| crystal | space group | system | method | remark | result |
|---|---|---|---|---|---|
| Ru/o-HfO₂/Ru stack in short circuit ((111)-oriented Pca2_1 film, (0001)-oriented metal) | - | 6 cation planes thick, hcp Ru strained to fit the film, abrupt single-domain model, polarization counted from cubic fluorite, with 1 O removed for each outermost cation at its top interface, polarized away from the top interface | r²SCAN+rVV10 | the same calculation in HSE06 missed its lab check | electron SBH at the interface on the tail side of the polarization vector 1.87 eV; n-type SBH (polarization into the interface) 2.31 eV; Φp (P pointing away from the interface) 3.09 eV; p-type Schottky barrier with polarisation pointing towards the interface 2.65 eV |
| Ru(0001) fully covered with fcc-site H | - | C atom (bonded to 3 H and C; one of 6 alike) of intact adsorbed SiH2(NHtBu)2, coverage 0.63 per nm² | PBEsol ΔSCF on r²SCAN+rVV10 geometries | not checked against measurements; at best metastable, as a reacted form is lower; the hole is probably overscreened in this small cell; a charge-transfer final state, so the main line may lie higher | core-level C 1s binding-energy shift (relative to C bonded to 3 H and C in gaseous SiH2(NHtBu)2, after adding the adsorbate-free surface's work function) -0.19 eV |
| CdSe | P63mc | Ca on Cd's site at the I2 stacking fault on (0001), charge 0 | PBEsol on rescaled r²SCAN geometries (VASP) | not checked against measurements | segregation energy at the site closest to the fault plane (negative = bound) 0.039 eV; E_seg at the most stable site near the fault, negative for binding 0.019 eV |
| Ti2N | P42/mnm | Ar trapped at a vacancy of Ti, Ar next to 4 N and 5 Ti | DFT (r2SCAN) | - | lowest of the three local vibrational mode energies of Ar (host atoms fixed) 23 meV; second-lowest of the three local vibrational mode energies of Ar (host atoms fixed) 27 meV; vibrational quantum hν of Ar in a rigid host (stiffest of three modes) 36 meV |
| one S atom adsorbed on bare β-Mo₂N-type tetragonal W₂N(001) | - | - | RPBE | not checked against measurements; the surface is metastable, as it has a lower form | adsorption energy relative to the free atom (negative = bound) -5.407 eV |
| a bilayer of GaSe-type Ga2SeTe (Te-Ga-Ga-Se from the bottom) on GaSe-type Ga2SeTe (Se-Ga-Ga-Te from the bottom) in AbbA BccB stacking | - | sites lettered from the bottom, anions in capitals | DFT (LDA) | not checked against measurements | valence band maximum with respect to the top-surface vacuum level -5.487 eV; CBM energy referenced to the top-surface vacuum level -4.463 eV |
| zincblende gallium monoarsenide | - | gallium-on-arsenic antisite adjacent to substitutional silicon on the arsenic site (Ga_As–Si_As), charge +1, spin 1, about Cs symmetry, nucleus: Si with 4 Ga at 2.36 to 2.45 Å, part of the defect, 4.05 Å from the atom with the most spin | r²SCAN on HSE06 geometries | the ground state is unsure; the isotropic part lacks core polarization | isotropic hyperfine interaction with the ²⁹Si nucleus -0.58 MHz; A_dip(²⁹Si) (A∥ = A_iso + 2A_dip) 0.70 MHz |
| clean Ir(111) | - | ordered monolayer of the sulfonic acid C6H6O3S (R-SO3H → RSO3* + ½ H2, R = phenyl), 3.93 molecules per nm², 2 per cell | optB88-vdW on rev-vdW-DF2 geometries | not checked against measurements; noisy by about 0.05 eV | bare-substrate work function 5.77 eV |
| isolated Hf adatom at the A step of stepped Ni(111) (square microfacet) | - | - | RPBE | - | closest Ni contact distance at the base of the step 2.45 angstrom; Bader charge at the foot of the step 1.25 e; absolute Hirshfeld spin moment at the foot of the step 0.23 μ_B |
| gaseous In(NMe2) | - | name: (dimethylamido)indium | G0W0@ωB97X-D3(BJ)//ωB97X-D3(BJ) | - | vertical ionization energy from occupied level 1 (counted from the HOMO, degenerate levels as one) 7.7 eV |
| InF₃(01-12) surface | - | ligand transfer F* + AlCl(CH3)2 → Cl* + AlF(CH3)2, which hands Cl to a top In atom (originally bonded to 6 F; already with 1 Cl in place of as many F), 1.17 nm² cell | HSE06-D3(BJ)//r²SCAN+rVV10 | not checked against measurements | E_ads before reaction (negative = bound) -2.17 eV |
| gas-phase dissociation TiCl4(thf)⁻ → TiCl4⁻ + THF | - | thf: tetrahydrofuran | ωB97M-V//ωB97X-D3(BJ) | not checked against measurements; far from the other functionals | dissociation energy at 0 K 0.37 eV |
| P21/c HfO₂ co-doped with 3.12% Al on the cation sublattice and 1.56% H on the anion sublattice | - | stress-free, one quasi-random Hf31AlO63H cell | r²SCAN+rVV10 | - | ECN(Al) 4.8; d_mean(Al), bond length 1.904 angstrom; ECN(Hf) 6.7; d_mean(Hf), bond length 2.122 angstrom; ECN(O) 3.4; d_mean(O), bond length 2.117 angstrom |
| disilicon dinitride oxide | #36 | gold interstitial migration, path: the lowest for long-range travel along one line, charge +1 | DFT (r2SCAN) | not checked against measurements | migration barrier at a hydrostatic volumetric strain of -1.5% 0.620 eV; migration barrier at a hydrostatic volumetric strain of +1.5% 0.483 eV; activation energy for migration under -2% biaxial strain in the (001) plane 0.787 eV; activation energy for migration under +2% biaxial strain in the (001) plane 0.367 eV; activation energy for migration with uniaxial stress along [100] giving -1% strain 0.560 eV; activation energy for migration with uniaxial stress along [100] giving +1% strain 0.539 eV |
| zircon-type ZrSiO₄ | - | substitutional fluorine on the oxygen site adjacent to substitutional phosphorus on the silicon site (F_O–P_Si), in its lowest form at each charge | DFT (r2SCAN) | not checked against measurements | defect relaxation volume for q = 0 2.2 Å³; rate of change of formation energy with (001) in-plane biaxial tensile strain at charge 0 10 meV/%; strain derivative of the defect formation energy for uniaxial stress along [100] (tensile strain positive), charge state 0, minimum over defect orientations -9 meV/%; highest slope of formation energy vs. tensile strain among defect orientations, uniaxial stress along [100], charge 0 19 meV/% |
| alpha-aluminium oxide | - | substitutional ruthenium on the aluminum site (Ru_Al), charge +2, spin 3/2, about C3 symmetry | DD-PBE0 on HSE06 geometries | - | summed spin population Σρ(Al) 0.04 electrons; summed spin population Σρ(O) 0.80 electrons; summed spin population Σρ(Ru) 2.16 electrons |
| amorphous HfO2 with 6.7 OH per nm² | - | Br atom (bonded to Hf of the surface; accepting an H bond from O) of reacted SiBr4 (split into Br3Si (on O) and Br (on Hf)), coverage 0.84 per nm² | r²SCAN ΔSCF on r²SCAN+rVV10 geometries | not checked against measurements; one small patch, and a learned potential made the glass; other products may be lower | Br 3d5/2 binding energy minus that of Br bonded to Si in gaseous SiBr₄ -3.77 eV; initial-state term of ΔEB(Br 3d5/2) relative to Br attached to Si in SiBr₄ gas -2.55 eV; Br 3d5/2 BE shift due to final-state effects, referenced to Br bound to Si in SiBr₄ vapor -1.22 eV |
| LiNbO3-type lithium metatantalate | - | silver interstitial defect (Agᵢ) | hybrid DFT (HSE06) | a lower state may be missing; a less sure level; less sure for a partly filled d or f shell; an unsure finite-size correction; a charge may not be stable; the carriers may be the host's own; the host's gap is unsure; the guest may have taken a host atom's site; this method missed its lab check | E(5+/4+) - E_VBM 0.80 eV; E_CBM - E(5+/4+) 4.63 eV |
| clean Ag(111) | - | ordered monolayer of the carboxylic acid C12H22O2 (R-COOH → RCOO* + ½ H2, R = undec-10-enyl), 3.97 molecules per nm², 2 per cell | rev-vdW-DF2 | - | number of gauche dihedrals in the tail chains 0 per cell; average number of bonds to the surface 2.5 per molecule; average O(molecule)–Ag(surface) bond distance 2.33 angstrom |
| anatase TiO2 | I41/amd | interstitial Ag, in the lowest form on its migration path | DFT-PBEsol | not checked against measurements | charge-state +1 relaxation volume, Fermi level pinned to the valence band edge 9.3 Å³; trace of the relaxation volume tensor for q = +1, EF at the CBM 8.1 Å³ |
| gas-phase abstraction from Ti(CH₃)Cl₃ by SiCl₃ to form Ti(CH₃)Cl₂ and SiCl₄ | - | - | PW6B95-D3(BJ)//ωB97X-D3(BJ) | the same calculation in ωB97M-V missed its lab check on transition metals' reaction enthalpies | ΔrH(298 K) -50.2 kJ/mol |
| MoBr₄(g) + 10/3 SiH₃N(CH₃)₂(g) → MoSi₂(s) + 4/3 SiHBr₃(g) + 10/3 CH₃NCH₂(g) + 6 H₂(g) | - | - | ωB97M-V with measured sublimation enthalpies and rev-vdW-DF2's formation energy of the solid | this method missed its lab check | ΔH_rxn(298 K) -0.31 eV |
| a-In-Ga-O (cation ratio In:Ga = 1:5) | - | O atom (bonded to 1 In and 2 Ga at 1.82 to 2.13 Å), defect-free, quenched sample 3 | HSE06 on r²SCAN geometries | such values missed their lab check; a learned potential made the glass | ¹⁷O C_Q 5.65 MHz |
| Al/Cu-terminated η2-CuAl(001) slab (axes b < c < a) with adsorbed CHC | - | 1.23 nm² cell | optB88-vdW//rev-vdW-DF2 | not checked against measurements; the surface itself rearranges | adsorbate formation energy averaged over the layer, 4.1 nm⁻², with chemical potentials set by CH₄(g) and H₂(g) 3.52 eV; adsorbate formation energy averaged over the layer, 5.7 nm⁻², with chemical potentials set by CH₄(g) and H₂(g) 3.52 eV; adsorbate formation energy averaged over the layer, 8.1 nm⁻², with chemical potentials set by CH₄(g) and H₂(g) 3.63 eV; adsorbate formation energy averaged over the layer, 9.7 nm⁻², with chemical potentials set by CH₄(g) and H₂(g) 3.72 eV; adsorbate formation energy averaged over the layer, 10.6 nm⁻², with chemical potentials set by CH₄(g) and H₂(g) 3.78 eV |